Calculated properties

- monoclinic NiPtAs₄ (space group P2₁/c): DFT-r2SCAN density of states at the Fermi energy including spin-orbit interaction 0.09 per eV per atom
- tetragonal Zr₂NbIr (space group P4/mmm): DFT-r2SCAN density of states at the Fermi energy including spin-orbit interaction 1.16 per eV per atom, cohesive energy E_c including the spin-orbit interaction 6.43 eV per atom
- tetragonal Pt₂AuIn₂ (space group P4/mbm): DFT-r2SCAN density of states at the Fermi energy including spin-orbit interaction 0.34 per eV per atom
- monoclinic Ta₄Pd₃Se₁₂ (space group C2/m): r²SCAN+rVV10 density of states at the Fermi energy including spin-orbit interaction 0.36 per eV per atom
- Ir3InGa2 (space group P4/mmm): DFT-r2SCAN density of states at the Fermi energy including spin-orbit interaction 0.28 per eV per atom
- cubic MnFeIrAl (space group F-43m): DFT-r2SCAN density of states at the Fermi energy including spin-orbit interaction 0.45 per eV per atom, cohesive energy E_c including the spin-orbit interaction 4.90 eV per atom
- rhombohedral Sc₃WRu₄ (space group R-3m): DFT-r2SCAN density of states at the Fermi energy including spin-orbit interaction 0.28 per eV per atom, cohesive energy E_c including the spin-orbit interaction 6.04 eV per atom
- monoclinic Sc₂W₂C₃ (space group C2/m): DFT-r2SCAN density of states at the Fermi energy including spin-orbit interaction 0.27 per eV per atom, cohesive energy E_c including the spin-orbit interaction 7.02 eV per atom